DFT results

tetragonal CoFe2LaC (No. 123) by RPA@PBEsol (remark: doubtful: it includes the strain energy of another functional's geometry) => ΔE_f 0.25 eV atom⁻¹